Computed values

Formula	Symmetry	Theory	Result
layered LiRhO₂	R3̄m	r2SCAN	electrons per atom (filled shells, Rh 4d) 7.4; band centre from the valence band top (filled shells, Rh 4d) -2.43 eV; electrons per atom (filled shells, O 2p) 5.0; band centre from the valence band top (filled shells, O 2p) -4.56 eV
YPd3P2	C2/m	r2SCAN	electrons per atom (filled shells, Y 4d) 2.1; band centre from the Fermi level (filled shells, Y 4d) -3.17 eV; electrons per atom (filled shells, Pd 4d) 9.2; band centre from the Fermi level (filled shells, Pd 4d) -3.82 eV; electrons per atom (filled shells, P 3p) 3.7; band centre from the Fermi level (filled shells, P 3p) -4.52 eV
CaYMg₁₄	P6̄m2	r2SCAN	electrons per atom (filled shells, Y 4d) 3.1; band centre from the Fermi level (filled shells, Y 4d) -1.17 eV
SrPt₂InSb	P2₁/m	r2SCAN	electrons per atom (filled shells, Pt 5d) 9.2; band centre from the Fermi level (filled shells, Pt 5d) -3.34 eV; electrons per atom (filled shells, In 5s) 1.3; band centre from the Fermi level (filled shells, In 5s) -5.74 eV; electrons per atom (filled shells, In 5p) 2.2; band centre from the Fermi level (filled shells, In 5p) -3.03 eV
C₁₀H₈N₄O₃S	P2₁	r2SCAN+rVV10	electrons per atom (filled shells, N 2p) 3.5; band centre from the valence band top (filled shells, N 2p) -5.05 eV; electrons per atom (filled shells, S 3p) 1.7; band centre from the valence band top (filled shells, S 3p) -6.99 eV
alpha-pentalithium gallate	-	r2SCAN	electrons per atom (filled shells, Ga 4s) 0.5; band centre from the valence band top (filled shells, Ga 4s) -4.58 eV; electrons per atom (filled shells, Ga 4p) 0.9; band centre from the valence band top (filled shells, Ga 4p) -2.56 eV; electrons per atom (filled shells, O 2p) 5.3; band centre from the valence band top (filled shells, O 2p) -1.26 eV
GaAl4	R-3m	r2SCAN	electrons per atom (filled shells, Ga 4s) 1.2; band centre from the Fermi level (filled shells, Ga 4s) -5.63 eV; electrons per atom (filled shells, Ga 4p) 2.0; band centre from the Fermi level (filled shells, Ga 4p) -4.64 eV; electrons per atom (filled shells, Al 3p) 2.0; band centre from the Fermi level (filled shells, Al 3p) -4.58 eV
TaV₂W₃	P4/mmm	r2SCAN	electrons per atom (filled shells, Ta 5d) 4.0; band centre from the Fermi level (filled shells, Ta 5d) -2.29 eV; electrons per atom (filled shells, V 3d) 3.9; band centre from the Fermi level (filled shells, V 3d) -1.56 eV; electrons per atom (filled shells, W 5d) 5.0; band centre from the Fermi level (filled shells, W 5d) -2.13 eV
AgRhS2	P21/m	r2SCAN	electrons per atom (filled shells, Ag 4d) 9.8; band centre from the valence band top (filled shells, Ag 4d) -3.75 eV; electrons per atom (filled shells, Rh 4d) 7.8; band centre from the valence band top (filled shells, Rh 4d) -2.42 eV; electrons per atom (filled shells, S 3p) 4.5; band centre from the valence band top (filled shells, S 3p) -3.55 eV
Mg15Al	P-6m2	r2SCAN	electrons per atom (filled shells, Al 3p) 3.6; band centre from the Fermi level (filled shells, Al 3p) -2.64 eV
AgICl₂	C2/m	r2SCAN+rVV10	electrons per atom (filled shells, Ag 4d) 9.9; band centre from the valence band top (filled shells, Ag 4d) -2.65 eV; electrons per atom (filled shells, I 5p) 4.8; band centre from the valence band top (filled shells, I 5p) -1.99 eV; electrons per atom (filled shells, Cl 3p) 5.4; band centre from the valence band top (filled shells, Cl 3p) -3.81 eV
WMo₁₁	Immm	r2SCAN	electrons per atom (filled shells, W 5d) 4.8; band centre from the Fermi level (filled shells, W 5d) -3.08 eV; electrons per atom (filled shells, Mo 4d) 5.1; band centre from the Fermi level (filled shells, Mo 4d) -3.00 eV